DFT results

1. InGaZnO4 quenched into the amorphous state at 3 K ps⁻¹, O atom (bonded to 1 Ga and 3 Zn; 3.37 Å from the defect) at an O vacancy (charge 0; the missing O was bonded to 1 In, 1 Ga and 2 Zn; nearest metals Ga at 1.7 Å, Zn at 1.7 Å, In at 2.6 Å, Zn at 2.8 Å and Ga at 3.7 Å): r2SCAN (remark: such values missed their lab check; a learned potential made the glass; the sign means little, as η is near 1) ¹⁷O quadrupole coupling constant (C_Q) -1.96 MHz, asymmetry parameter of the nuclear quadrupole interaction 0.92
2. amorphous In-Zn-O with In:Zn = 5:1, O atom (bonded to 3 In; 2.99 Å from the defect) at interstitial H (charge -1; as a hydroxyl; nearest metals In at 2.5 Å, In at 2.6 Å, In at 2.6 Å, In at 2.7 Å and In at 3.0 Å): r2SCAN (remark: such values missed their lab check; a learned potential made the glass; it may ionize in a larger cell; metals trap two of the electrons, and in HSE06 such forms are almost never as stable as charge +1; includes a lasting rearrangement of the glass) ¹⁷O quadrupole coupling constant (C_Q) -3.62 MHz, asymmetry parameter of the nuclear quadrupole interaction 0.57
3. amorphous In-Ga oxide (In:Ga = 1:1), O atom (of a hydroxyl; neighbours Ga at 2.06 Å (which has 5 O), In at 2.25 Å (5 O); H at 0.980 Å; 0.98 Å from the defect) at interstitial H (charge -1; as a hydroxyl; nearest metals Ga at 2.5 Å, In at 2.6 Å, Ga at 2.8 Å, In at 3.2 Å and In at 3.3 Å): HSE06 on r²SCAN geometries (remark: such values missed their lab check; a learned potential made the glass; metals trap two of the electrons, and in HSE06 such forms are almost never as stable as charge +1) ¹⁷O quadrupole coupling constant (C_Q) -5.12 MHz, asymmetry parameter of the nuclear quadrupole interaction 0.67
4. amorphous multicomponent oxide with In, Ga and Zn cations in a mole ratio of 5:1:3, O atom (bonded to 2 In and 1 Ga at 1.93 to 2.22 Å), undefected host, quenched structure no. 3: HSE06 on r²SCAN geometries (remark: such values missed their lab check; a learned potential made the glass) ¹⁷O quadrupole coupling constant (C_Q) -3.50 MHz
5. amorphous multicomponent oxide with In, Ga and Zn cations in a mole ratio of 1:3:6, O atom (bonded to 2 Ga and 1 Zn at 1.79 to 2.08 Å), undefected host, quenched structure no. 2: LAK on r²SCAN geometries (remark: such values missed their lab check; a learned potential made the glass) ¹⁷O quadrupole coupling constant (C_Q) 4.74 MHz
6. amorphous multicomponent oxide with In, Ga and Zn cations in a mole ratio of 1:3:2, O atom (bonded to 3 Ga; 2.59 Å from the defect) at an O vacancy holding two H (charge +2; as one H on metal and a hydroxyl; the missing O was bonded to 2 Ga and 1 Zn; nearest metals Ga at 1.9 Å, Ga at 2.0 Å, Zn at 2.9 Å, Ga at 3.3 Å and Ga at 3.3 Å): LAK on r²SCAN geometries (remark: such values missed their lab check; a learned potential made the glass) ¹⁷O quadrupole coupling constant (C_Q) 4.69 MHz
7. amorphous In-Zn-O with In:Zn = 1:1, O atom (bonded to 3 In and 1 Zn; 2.80 Å from the defect) at an O vacancy (charge +2; the missing O was bonded to 2 In and 1 Zn; nearest metals In at 2.0 Å, In at 2.1 Å, Zn at 2.8 Å, Zn at 3.3 Å and Zn at 3.5 Å): LAK on r²SCAN geometries (remark: such values missed their lab check; a learned potential made the glass) ¹⁷O quadrupole coupling constant (C_Q) 3.83 MHz
8. amorphous multicomponent oxide with In, Ga and Zn cations in a mole ratio of 5:1:6, O atom (bonded to 3 In and 1 Zn at 1.98 to 2.35 Å), undefected host, quenched structure no. 2: HSE06 on r²SCAN geometries (remark: such values missed their lab check; a learned potential made the glass) ¹⁷O quadrupole coupling constant (C_Q) -3.74 MHz
9. amorphous In-Zn-O with In:Zn = 1:3, O atom (bonded to 2 In and 2 Zn at 1.91 to 2.33 Å), undefected host, quenched structure no. 3: r2SCAN (remark: such values missed their lab check; a learned potential made the glass) ¹⁷O quadrupole coupling constant (C_Q) -2.71 MHz, asymmetry parameter of the nuclear quadrupole interaction 0.65
10. amorphous multicomponent oxide with In, Ga and Zn cations in a mole ratio of 2:1:1, O atom (bonded to 3 In and 1 Zn; 3.72 Å from the defect) at interstitial H (charge +1; as a hydroxyl; nearest metals Zn at 2.6 Å, In at 2.6 Å, In at 2.6 Å, Zn at 3.0 Å and Ga at 3.0 Å): r2SCAN (remark: such values missed their lab check; a learned potential made the glass) ¹⁷O quadrupole coupling constant (C_Q) 1.73 MHz, asymmetry parameter of the nuclear quadrupole interaction 0.83
11. amorphous multicomponent oxide with In, Ga and Zn cations in a mole ratio of 2:1:3, O atom (bonded to 2 In and 1 Zn; to 3 In and 1 Zn without the defect; 2.79 Å from the defect) at an O vacancy (charge 0; the missing O was bonded to 1 In, 2 Ga and 1 Zn; nearest metals Ga at 1.5 Å, In at 1.9 Å, Zn at 2.0 Å, Ga at 2.4 Å and In at 3.2 Å): HSE06 on r²SCAN geometries (remark: such values missed their lab check; a learned potential made the glass) ¹⁷O quadrupole coupling constant (C_Q) 3.44 MHz
12. amorphous In-Ga-O with In:Ga = 1:2, O atom (bonded to 2 In and 2 Ga; 3.59 Å from the defect) at an O vacancy (charge +2; the missing O was bonded to 1 In and 2 Ga; nearest metals Ga at 2.1 Å, In at 2.1 Å, Ga at 2.2 Å, Ga at 2.6 Å and Ga at 3.4 Å): HSE06 on r²SCAN geometries (remark: such values missed their lab check; a learned potential made the glass; includes a lasting rearrangement of the glass) ¹⁷O quadrupole coupling constant (C_Q) 3.54 MHz
13. amorphous In-Ga-Zn oxide (In:Ga:Zn = 3:1:2), O atom (bonded to 2 In and 2 Zn at 1.89 to 2.64 Å), defect-free, quenched sample 7: LAK on r²SCAN geometries (remark: such values missed their lab check; a learned potential made the glass; the sign means little, as η is near 1) ¹⁷O quadrupole coupling constant (C_Q) 1.43 MHz
14. amorphous multicomponent oxide with In, Ga and Zn cations in a mole ratio of 4:2:3, O atom (bonded to 1 In and 2 Ga; 1.68 Å from the defect) at interstitial H (charge +1; as a hydroxyl; nearest metals Zn at 2.3 Å, Zn at 2.4 Å, In at 2.7 Å, In at 2.8 Å and Ga at 2.9 Å): LAK on r²SCAN geometries (remark: such values missed their lab check; a learned potential made the glass; the structure isn't a minimum in HSE06; includes a lasting rearrangement of the glass) ¹⁷O quadrupole coupling constant (C_Q) -4.08 MHz
15. amorphous Ga2O3, O atom (bonded to 4 Ga at 1.93 to 2.30 Å), defect-free, quenched sample 1: r²SCAN with semicore states (remark: such values missed their lab check; a learned potential made the glass) ¹⁷O quadrupole coupling constant (C_Q) -4.06 MHz
16. In2O3 (amorphous), O atom (bonded to 4 In; 3.25 Å from the defect) at an O vacancy holding one H (charge +1; as H on metal; the missing O was bonded to 3 In; nearest metals In at 2.3 Å, In at 2.7 Å, In at 2.8 Å, In at 2.8 Å and In at 3.6 Å): r2SCAN (remark: such values missed their lab check; a learned potential made the glass) ¹⁷O quadrupole coupling constant (C_Q) 4.32 MHz, asymmetry parameter of the nuclear quadrupole interaction 0.29
17. amorphous In-Ga-O with In:Ga = 3:1, O atom (bonded to 4 In; 3.28 Å from the defect) at an O vacancy (charge 0; the missing O was bonded to 2 In and 1 Ga; nearest metals Ga at 1.6 Å, In at 2.0 Å, In at 2.2 Å, Ga at 3.0 Å and In at 3.5 Å): LAK on r²SCAN geometries (remark: such values missed their lab check; a learned potential made the glass; the sign means little, as η is near 1) ¹⁷O quadrupole coupling constant (C_Q) 1.65 MHz